{"compound": "TiNbB4", "space_group": "I-4m2", "method": "r2SCAN meta-GGA", "remark": "metallic, and in good metals electrons carry most of the heat", "Pugh's ratio B/G": 1.15, "longitudinal acoustic velocity [km/s]": 10.3, "speed of sound (transverse waves) [km/s]": 6.57, "average sound velocity [km/s]": 7.23, "ΘD [K]": 1040, "glass limit of κ_lat [W/mK]": 3.1}